crystal, symmetry, case, theory, remark, result
(101) HfIn3Sc2 surface, P4/mmm, 9.2 Å film, HSE, -, density of states within about 0.2 eV of the Fermi level 0.603 states/eV per atom
La3RuSn, -, "(010) film, about 7 Å thick (on the ordered crystal's own axes), with Lu for the outermost La", PBEsol+SOC, -, density of states within about 0.2 eV of the Fermi level 1.092 states/eV per atom
YbPdZn, -, "(001) film, about 8 Å thick, with La for the outermost Yb", GGA-PBEsol, doubtful, density of states within about 0.2 eV of the Fermi level 1.309 states/eV per atom
(10-10) As2GaY6 surface, P-62m, 20.3 Å film, optB88-vdW, -, density of states within about 0.2 eV of the Fermi level 1.304 states/eV per atom
(110) HfInPd2 surface, P4/mmm, 4.7 Å film, HSE, doubtful, density of states within about 0.2 eV of the Fermi level 0.636 states/eV per atom
(110) Cu4La3Ru2 surface, C2/m, 7.8 Å film, GGA-PBEsol, -, density of states within about 0.2 eV of the Fermi level 0.453 states/eV per atom
Co3Fe2, -, "(0001) slab, about 8 Å thick ({111} on the underlying cubic axes)", N12, -, density of states within about 0.2 eV of the Fermi level 0.924 states/eV per atom; spin polarisation near the Fermi level -75.50 %; largest spin moment on one atom 2.617 μB
(10-10) Cu3Pt3Ti2 surface, R32, 6.1 Å film, HSE12s, -, density of states within about 0.2 eV of the Fermi level 0.496 states/eV per atom